Calculated properties

formula  system  theory  remark  average length of the stretching bonds [Å]
hydroxylated (101) face of α-cristobalite SiO2 with 4.9 OH nm⁻² present as single silanols  band of the Si-O stretch of O bonded to Hf and Si (mixed with the Hf-O stretch of O bonded to Hf and Si; one mode per cell) at the reacting site after the step O-HfBr3* + H2O → O-HfBr2(OH)* + HBr (earlier: HfBr4 binds at O-H and loses Br as HBr), cell area 1.6 nm²  rev-vdW-DF2  the product may have lower forms  1.622
clean silicon (100) surface with p(2×2) dimer buckling  band of the symmetric Hf-Cl stretch of Cl bonded to Hf (one mode per cell) at the reacting site after the step HfCl3* → HfCl2* + Cl* (earlier: HfCl4 dissociates at its bond to Cl), cell area 1.2 nm²  rev-vdW-DF2  the product may have lower forms  2.306